compound & space group & system & functional & remark & formation energy [eV] \\
\hline
WMo₃S₆Se₂ & P3m1 & neutral Se monovacancy (next to 3 W), 36-atom cell, from the pure elements & PBE+D3(BJ) & - & 2.68 \\
Zr₃PtS₄Te₄ & Pm & neutral Zr monovacancy (site 2 of 3), 24-atom cell, from the pure elements & DFT (LDA) & doubtful: it includes the strain energy of another functional's geometry & 5.38 \\
2H-molybdenum diselenide & - & neutral Mo interstitial, 24-atom cell, Se-rich & vdW-DF & doubtful: it includes the strain energy of another functional's geometry & 5.86 \\
SrPbTi₂O₆ & Pmm2 & neutral O interstitial, 30-atom cell, from the pure elements & DFT-PBEsol & doubtful: it includes the strain energy of another functional's geometry & 0.89 \\
HfMoPb₂S₄ & P-6m2 & neutral Hf monovacancy, 32-atom cell, from the pure elements & PET-MAD-S 1.6 (machine-learned potential) & - & 4.10 \\
TaWMo₂Se₈ & Pmm2 & neutral Se monovacancy (site 1 of 4), 24-atom cell, from the pure elements & DFT (LDA) & doubtful: it includes the strain energy of another functional's geometry & 3.54 \\
rhombohedral lanthanum orthoferrite & R-3c & neutral La monovacancy, 30-atom cell, from the pure elements & DFT-PBE & - & 8.57 \\
GeSiO₄ & Pc & neutral O monovacancy (site 1 of 4), 24-atom cell, from the pure elements & PBE+D3 & doubtful: it includes the strain energy of another functional's geometry & 3.64 \\
YScO₃ (yttrium scandate) & R3c & neutral Y antisite on the Sc site, 30-atom cell, from the pure elements & PET-OMat-S (machine-learned potential) & - & 0.23 \\
Zn₃SSe₂ & P3m1 & neutral interstitial Cu, 24-atom cell, from the pure elements & PET-OMat-S+D3(BJ) (machine-learned potential) & - & 2.17 \\
TaGe₂ (tantalum digermanide) & P3₂12 & neutral Ge monovacancy, 27-atom cell, Ta-rich & DFT-PBEsol & - & 1.07 \\
Sc₂O₂Se & I4/mmm & neutral Se interstitial, 25-atom cell, from the pure elements & DFT-PBEsol & - & 0.47 \\
ZnCdC₂O₆ & R-3 & neutral O monovacancy, 40-atom cell, from the pure elements & PBEsol+D3(BJ) & doubtful: it includes the strain energy of another functional's geometry & 4.51 \\
TiSiC₂ & R3m & neutral Ti interstitial, 28-atom cell, from the pure elements & MACE-MPA-0 (machine-learned potential) & - & -0.45 \\
SnSi5C6 & P3m1 & neutral Si-on-Sn antisite, 48-atom cell, from the pure elements & DFT-PBEsol & - & -3.30 \\
GaSc₃O₆ & R-3 & neutral O monovacancy, 40-atom cell, from the pure elements & DFT-r2SCAN & - & 6.07 \\
Sn2GeSi3N8 & Pm & neutral N vacancy (site 1 of 8), 28-atom cell, from the pure elements & DFT-PBE & doubtful: it includes the strain energy of another functional's geometry & 2.87 \\
Zr3Si3N8 & R3 & neutral Zr vacancy, 28-atom cell, from the pure elements & DFT-PBEsol & - & 11.06 \\
Ge3Si5 & Amm2 & neutral Si vacancy (site 3 of 4), under +1% of biaxial strain in the (100) plane ({110} on the underlying cubic axes), 32-atom cell, Ge-rich & DFT-r2SCAN & doubtful: it includes the strain energy of another functional's geometry & 3.45 \\
Na₃SbO₃ & I-43m & neutral Na monovacancy, 28-atom cell, from the pure elements & RPBE & doubtful: it includes the strain energy of another functional's geometry & 2.82 \\
HgBa2CuO4 & P4/mmm & neutral Hg interstitial, 32-atom cell, from the pure elements & MACE-MPA-0 (machine-learned potential) & - & 1.50 \\
TaP₂ (tantalum diphosphide) & I4/mmm & neutral interstitial B, 27-atom cell, P-rich & MACE-MPA-0 (machine-learned potential) & - & 2.54 \\
Ga2PSb & R3m & neutral Sb-on-P antisite, 28-atom cell, from the pure elements & PET-OMat-S (machine-learned potential) & - & 0.30 \\
In₃AsSb₂ & Imm2 & neutral Sb monovacancy (site 2 of 2), under -0.75% of biaxial strain in the (100) plane ({110} on the underlying cubic axes), 30-atom cell, from the pure elements & AM05 & doubtful: it includes the strain energy of another functional's geometry & 2.02 \\